Calculated properties

PW6B95-D3(BJ)//ωB97X-D3(BJ) gives the reactant-side complex (C<sub>6</sub>H<sub>5</sub>NH<sub>2</sub> + Si(NH<sub>2</sub>)(OSiH<sub>3</sub>)<sub>3</sub> → NH<sub>3</sub> + Si(OSiH<sub>3</sub>)<sub>3</sub>(NHC<sub>6</sub>H<sub>5</sub>), gas phase) (singlet; second reactant: a molecular model of an amino group on oxide; surface modeled: silicon oxynitride) (remark: not checked against measurements) a H − H(separated reactants) at 298 K of -31.0 kJ/mol.

PBE0-D3(BJ)//ωB97X-D3(BJ) predicts that the prereactive complex in the gas-phase abstraction reaction of TiF<sub>4</sub> with CH<sub>3</sub> forming TiF<sub>3</sub> and CH<sub>3</sub>F (doublet state) (remark: not checked against measurements) has a H − H(separated reactants) at 298 K of -8.1 kJ/mol.

r2SCAN-D4//ωB97X-D3(BJ) predicts that the product complex of the gas-phase reaction HfCpCl3 + Si(NH2)4 → Hf(NH2)CpCl2 + SiCl(NH2)3 (singlet; second reactant: a molecular model of an amino group; surface modeled: silicon nitride) (remark: not checked against measurements) has a H − H(separated reactants) at 298 K of -83.5 kJ/mol.

PW6B95-D3(BJ)//ωB97X-D3(BJ) predicts that the reactant complex of the gas-phase reaction Hf(CH3O)(MeCp)2(CH3) + SiH3NHSiH3 → Hf(N(SiH3)2)(MeCp)2(CH3) + CH3OH (singlet; second reactant: a molecular model of an imide bridge; surface modeled: silicon nitride) (remark: not checked against measurements) has a H − H(separated reactants) at 298 K of -31.8 kJ/mol.

PW6B95-D3(BJ)//ωB97X-D3(BJ) predicts that the reactant-side complex (MoOF<sub>4</sub> + Si(CH<sub>3</sub>)(OSiH<sub>3</sub>)<sub>3</sub> → MoO(CH<sub>3</sub>)F<sub>3</sub> + SiF(OSiH<sub>3</sub>)<sub>3</sub>, gas phase) (singlet; second reactant: a molecular model of a methyl; surface modeled: a low-k organosilicate) (remark: not checked against measurements) has a H − H(separated reactants) at 298 K of -61.9 kJ/mol.

PW6B95-D3(BJ)//ωB97X-D3(BJ) gives the reactant complex of the gas-phase abstraction MoHCp(CO)3 + H → MoCp(CO)3 + H2 (doublet state) (remark: not checked against measurements) a H − H(separated reactants) at 298 K of -1.1 kJ/mol.

r2SCAN-D4//ωB97X-D3(BJ) predicts that the gas-phase GaF<sub>3</sub>···SiH<sub>2</sub>Cl<sub>2</sub> adduct formed prior to ligand exchange to GaClF<sub>2</sub> and SiH<sub>2</sub>ClF (total electron spin 0) (remark: not checked against measurements) has a H − H(separated reactants) at 298 K of -59.5 kJ/mol.

ωB97M-V//ωB97X-D3(BJ) predicts that the reactant complex of the gas-phase protolysis TiI4 + H2O2 → Ti(OOH)I3 + HI (singlet) (remark: not checked against measurements) has a H − H(separated reactants) at 298 K of -31.9 kJ/mol.

PW6B95-D3(BJ)//ωB97X-D3(BJ) predicts that the reactant complex of the gas-phase reaction MoO2Br2 + C6H5OH → MoO2(OC6H5)Br + HBr (singlet; second reactant: a molecular model of a phenolic hydroxyl; surface modeled: an oxidised carbon mask, or a resist) (remark: not checked against measurements) has a H − H(separated reactants) at 298 K of -28.7 kJ/mol.

PBE0-D3(BJ)//ωB97X-D3(BJ) gives the reactant complex of the gas-phase oxidative addition Ru(C2H5)Cp(CO) + SiH2Cl2 → Ru(SiH2Cl)(C2H5)CpCl(CO) (total electron spin 0) (remark: not checked against measurements) a H − H(separated reactants) at 298 K of -120.7 kJ/mol.

PBE0-D3(BJ)//ωB97X-D3(BJ) gives the product complex for the gas-phase ligand-exchange reaction InCl<sub>3</sub> + Al(CH<sub>3</sub>)<sub>3</sub> → In(CH<sub>3</sub>)Cl<sub>2</sub> + Al(CH<sub>3</sub>)<sub>2</sub>Cl (total electron spin 0) (remark: not checked against measurements) a H − H(separated reactants) at 298 K of -197.4 kJ/mol.

r2SCAN-D4//ωB97X-D3(BJ) gives the reactant complex (RC) of the protolysis WO<sub>2</sub>Cl<sub>2</sub>(g) + HCOOH(g) → WO<sub>2</sub>(HCOO)Cl(g) + HCl(g) (total electron spin 0) (remark: not checked against measurements) a H − H(separated reactants) at 298 K of -64.7 kJ/mol.

ωB97M-V//ωB97X-D3(BJ) predicts that the product complex of the gas-phase ligand exchange WF6 + Al(N(CH3)2)3 → W(N(CH3)2)F5 + Al(N(CH3)2)2F (total electron spin 0) (remark: not checked against measurements) has a H − H(separated reactants) at 298 K of -154.5 kJ/mol.

PW6B95-D3(BJ)//ωB97X-D3(BJ) gives the reactant-side complex on the gas-phase pathway from HN(CH<sub>3</sub>)<sub>2</sub> + cyclo[OSiH<sub>2</sub>OSiH<sub>2</sub>] to CH<sub>3</sub>N(CH<sub>3</sub>)SiH<sub>2</sub>OSiH<sub>2</sub>OH (singlet; second reactant: a molecular model of a siloxane ring of two Si; surface modeled: silica) (remark: not checked against measurements) a H − H(separated reactants) at 298 K of -63.7 kJ/mol.

ωB97M-V//ωB97X-D3(BJ) gives the reactant-side complex (MoOF<sub>4</sub> + Si(NH<sub>2</sub>)(OSiH<sub>3</sub>)<sub>3</sub> → MoO(NH<sub>2</sub>)F<sub>3</sub> + SiF(OSiH<sub>3</sub>)<sub>3</sub>, gas phase) (singlet; second reactant: a molecular model of an amino group on oxide; surface modeled: silicon oxynitride) (remark: not checked against measurements) a H − H(separated reactants) at 298 K of -90.1 kJ/mol.

PBE0-D3(BJ)//ωB97X-D3(BJ) gives an oxidative-addition intermediate for Ru(CH<sub>2</sub>CHCHCH<sub>2</sub>)(CO)<sub>2</sub>(g) + H<sub>2</sub>(g) → RuH<sub>2</sub>(CH<sub>2</sub>CHCHCH<sub>2</sub>)(CO)<sub>2</sub>(g) (spin multiplicity 1, containing both the breaking and the forming bonds) (remark: not checked against measurements) a H − H(separated reactants) at 298 K of -74.2 kJ/mol.